First-principles data

ZnGa2TeSe3 (P1) by r2SCAN+rVV10 and r2SCAN (remark: signs depend on the cell's orientation) -> piezoelectric polarisation per unit strain, e21 0.01 C m⁻², piezoelectric polarisation per unit strain, e22 0.02 C m⁻², piezoelectric polarisation per unit strain, e23 0.00 C m⁻², piezoelectric polarisation per unit strain, e24 0.00 C m⁻², piezoelectric polarisation per unit strain, e25 -0.06 C m⁻², piezoelectric polarisation per unit strain, e26 0.01 C m⁻²
MgTiRhGa (F-43m) by r2SCAN (remark: signs depend on the cell's orientation) -> piezoelectric polarisation per unit strain, e14 -0.64 C m⁻²
Mg2HgZnSe4 (I-42m) by r2SCAN+rVV10 and r2SCAN (remark: signs depend on the cell's orientation) -> piezoelectric polarisation per unit strain, e14 -0.21 C m⁻², piezoelectric polarisation per unit strain, e36 -0.25 C m⁻²
AgCd2GaSe2S2 (Cm) by r2SCAN+rVV10 and r2SCAN (remark: signs depend on the cell's orientation) -> piezoelectric polarisation per unit strain, e11 0.08 C m⁻², piezoelectric polarisation per unit strain, e12 0.22 C m⁻², piezoelectric polarisation per unit strain, e13 0.00 C m⁻², piezoelectric polarisation per unit strain, e15 -0.16 C m⁻², piezoelectric polarisation per unit strain, e24 -0.07 C m⁻², piezoelectric polarisation per unit strain, e26 0.23 C m⁻²
FeSc2TiO6 (P1) by r2SCAN+U and HSE06 (remark: signs depend on the cell's orientation) -> piezoelectric polarisation per unit strain, e11 -0.12 C m⁻², piezoelectric polarisation per unit strain, e12 0.15 C m⁻², piezoelectric polarisation per unit strain, e13 -0.07 C m⁻², piezoelectric polarisation per unit strain, e14 0.50 C m⁻², piezoelectric polarisation per unit strain, e15 -0.35 C m⁻², piezoelectric polarisation per unit strain, e16 0.14 C m⁻²
CsBeAsO4 (Pna21) by r2SCAN (remark: signs depend on the cell's orientation) -> piezoelectric polarisation per unit strain, e15 -0.20 C m⁻², piezoelectric polarisation per unit strain, e24 -0.17 C m⁻², piezoelectric polarisation per unit strain, e31 -0.28 C m⁻², piezoelectric polarisation per unit strain, e32 -0.20 C m⁻², piezoelectric polarisation per unit strain, e33 0.19 C m⁻²
ZnSnAsP (Cc) by r2SCAN (remark: signs depend on the cell's orientation) -> piezoelectric polarisation per unit strain, e31 0.06 C m⁻², piezoelectric polarisation per unit strain, e32 -0.05 C m⁻², piezoelectric polarisation per unit strain, e33 0.00 C m⁻², piezoelectric polarisation per unit strain, e35 -0.01 C m⁻²
Ca2ZrSnO6 (R3) by r2SCAN (remark: signs depend on the cell's orientation) -> piezoelectric polarisation per unit strain, e11 0.02 C m⁻², piezoelectric polarisation per unit strain, e14 0.07 C m⁻², piezoelectric polarisation per unit strain, e15 0.59 C m⁻², piezoelectric polarisation per unit strain, e22 0.10 C m⁻², piezoelectric polarisation per unit strain, e31 -0.11 C m⁻², piezoelectric polarisation per unit strain, e33 2.00 C m⁻²
In2GeS (I-42d) by r2SCAN+rVV10 and r2SCAN (remark: signs depend on the cell's orientation) -> piezoelectric polarisation per unit strain, e14 0.18 C m⁻², piezoelectric polarisation per unit strain, e36 0.09 C m⁻²
La3CuSiS7 (P63) by r2SCAN (remark: signs depend on the cell's orientation) -> piezoelectric polarisation per unit strain, e14 0.05 C m⁻², piezoelectric polarisation per unit strain, e15 0.20 C m⁻², piezoelectric polarisation per unit strain, e31 0.40 C m⁻², piezoelectric polarisation per unit strain, e33 -0.46 C m⁻²
CaAgInF6 (P42nm) by r2SCAN (remark: signs depend on the cell's orientation) -> piezoelectric polarisation per unit strain, e15 -0.01 C m⁻², piezoelectric polarisation per unit strain, e31 -0.03 C m⁻², piezoelectric polarisation per unit strain, e33 0.02 C m⁻²